Simulation summary

hybrid DFT (HSE06) run on Cs2HgSnPo4 (space group I-42m) finished: calculated E_g (direct) = 1.36 eV
r2SCAN+rVV10 run on TlAgHgTeSe (space group Pnma) finished: magnetic moment = 0.00 μB/atom